Simulation summary

1. Al2Rh2Ni3Ag (#115): MACE-MPA-0 (machine-learned potential) (remark: doubtful: the cell and its end members may not have kept one structure) energy of mixing from Al4Ni3Ag and Rh4Ni3Ag in the P-4m2 structure -240.8 meV/atom